## hexagonal yttrium germanide (Y5Ge3) (No. 193)
vdW-DF-cx results
average DOS within approximately ±0.4 eV of the Fermi level: 0.640 states/eV per atom

## monoclinic In8TeS2Se5 (No. 6), sheet, 1 monolayer
HSE06+D3 results
remark: doubtful
ionization potential: 6.3 eV

## ZnFePO5 (P-1), Sb substituting for P, 1 in 4
LDA results
M_tot per cell: 0.000 μB
maximum spin magnetic moment on a single atom: 3.912 μB

## hexagonal cesium gold oxide (Cs3AuO) (No. 194), (10-10)-oriented surface, 20.1-Å-thick slab
GGA-PBEsol results
ionization potential: 3.2 eV

## rhombohedral hafnium zirconium vanadium sulfide (HfZrVS6) (No. 146), sheet, 1 monolayer
rVV10 results
net magnetization: 0.1 μ_B/atom

## orthorhombic Y4S3O4 (No. 38), F_O (site 2 of 3), 1/12 substitution
r²SCAN results
lattice parameter a: 8.233 Å
unit-cell parameter b: 3.756 Å
lattice parameter c: 11.99 Å
mean distance between the dopant and its 4 nearest neighbours: 2.411 Å
relative change in volume per atom: -0.321 %

## monoclinic potassium iridium oxide (K2IrO4) (No. 12)
SOGGA11 results
average DOS within approximately ±0.4 eV of the Fermi level: 0.489 states/eV per atom
spin polarization near E_F: 42.06 %

## rhombohedral intermetallic Ni3Cu (No. 166), (11-20)-oriented surface, 6.2-Å-thick slab
GGA-PBEsol results
calculated band-gap energy: 0.0 eV

## monoclinic intermetallic Ba2Cu4Zn5 (No. 12), (0 0 1)-oriented surface, 12.4-Å-thick slab
HSE06 results
E_vac − E_F: 2.9 eV

## tetragonal intermetallic CaRhGa3 (No. 107), (1 0 0)-oriented surface, 8.4-Å-thick slab
r²SCAN results
E_vac − E_F: 3.6 eV

## Pt4AgZn5 (P4/mmm), neutral Ag vacancy, 40-atom cell, from the pure elements
MACE-MPA-0 (machine-learned potential) results
defect formation enthalpy ΔH_f: 0.6 eV

## orthorhombic intermetallic Rb2CdSn (No. 63), V_Sn[0], calculated in a cell of 32 atoms
r²SCAN results
remark: doubtful: the moment doesn't fit the electron count, so bands are partly filled on this k-mesh
M_tot per cell: 0.754 μB
maximum spin magnetic moment on a single atom: 0.042 μB

## triclinic intermetallic PdAu7Ag4 (No. 2)
r²SCAN results
lattice parameter a: 5.001 Å
unit-cell parameter b: 5.814 Å
lattice parameter c: 7.637 Å

## tetragonal intermetallic Rh2AgZn3 (No. 123)
HSE06 results
remark: doubtful: it includes the strain energy of another functional's geometry
ΔH_f: -0.4 eV per atom

## Hf3ZrC4 (P4/mmm), (110) surface, 11.6 Å film
r²SCAN+rVV10+SOC results
calculated band-gap energy: 0.0 eV

## CaMgGe (Pnma), (100) surface, 7.4 Å film
r²SCAN results
surface energy γ: 0.9 J/m^2

## monoclinic magnesium hafnium oxide (Mg2HfO4) (No. 12), (1 0 0)-oriented surface, 15.8-Å-thick slab
rev-vdW-DF2 results
EA: 2.6 eV

## tetragonal BaCuPS4 (No. 82), (1 0 0)-oriented surface, 10.1-Å-thick slab
HISS results
ionization potential: 6.2 eV

## NaO (Immm), (010) surface, 14.5 Å film
TASK results
ionization potential: 3.5 eV

## Hf2TiS2Se4, sheet
LDA results
ionization potential: 5.8 eV

## rhombohedral magnesium scandium vanadium oxide (Mg2ScVO6) (No. 146), Vac_Sc[0], calculated in a cell of 40 atoms
GGA-PBEsol results
M_tot per cell: 3.001 μB
maximum spin magnetic moment on a single atom: 0.488 μB

## tetragonal intermetallic Nb4VMn5 (No. 123), (1 1 0)-oriented surface, 4.2-Å-thick slab
r²SCAN results
remark: doubtful
E_vac − E_F: 4.3 eV

## monoclinic intermetallic TaW4Mo (No. 11), (0 1 0)-oriented surface, 8.9-Å-thick slab
optB88-vdW results
average DOS within approximately ±0.2 eV of the Fermi level: 0.713 states/eV per atom

## monoclinic ordered HfS1.4Se0.6 (No. 8), sheet, 1 monolayer
rVV10 results
directional harmonic mean hole mass ⟨1/m_h*⟩⁻¹: 0.238 m_0

## triclinic TiTeSe4O12 (No. 2)
MACE-MPA-0 (machine-learned potential) results
volume per atom: 16 Å^3/atom

## Pd2Te2SeS, Cl substituting for Se in a sheet, 1 in 4
optB88-vdW results
average DOS within approximately ±0.4 eV of the Fermi level: 0.452 states/eV per atom

## HgSe (Pnma), sheet, 1 layer
HISS results
ionization potential: 5.8 eV
expt.: HgSe (F-43m): ionisation energy 5.8 eV (photoelectric threshold)

## monoclinic Sn5CdTeSe5 (No. 8)
r²SCAN results
remark: doubtful: the cells may differ in a second way, such as a distortion that only some of them made, so their differences needn't come from the stated change
ΔE_mix vs. C2/m Sn5CdSe6 and C2/m Sn5CdTe6: 1.325 meV atom⁻¹

## Ta7NbC8 (R-3m)
r²SCAN results
ΔH_f: -0.7 eV per atom

## orthorhombic intermetallic TaTiCo6 (No. 25)
BEEF-vdW results
remark: doubtful: it includes the strain energy of another functional's geometry
ΔH_f: -0.1 eV per atom

## tetragonal copper zirconium antimonide (CuZr2Sb3) (No. 115), As_Sb (8-fold site), 1/12 substitution
GGA-PBEsol results
ΔE_sub: -0.2 eV

## monoclinic ordered HfS1.25Te0.75 (No. 6), Sb_Te (site 3 of 3), 1/6 substitution
rVV10 results
average DOS within approximately ±0.4 eV of the Fermi level: 0.205 states/eV per atom